{"compound": "non-crystalline Nb2O5", "system": "reaction Nb-O + H2O → Nb-OH + H-O of one molecule with one Nb-O bond, in the activated complex for reaction at Nb in 6-fold O coordination, cleaving a typical 2 Å bond to O that links 2 Nb at an angle of 163°", "method": "r2SCAN+rVV10", "remark": "a learned potential made the glass; other bonds change too; the attacked bond doesn't fully break", "net Bader charge of the niobium atom under attack [e]": 2.86, "q_Bader(leaving O) [e]": -1.27, "q_Bader(O of the molecule) [e]": -1.26, "atoms-in-molecules (AIM) net charge of the transferred hydrogen [e]": 0.65}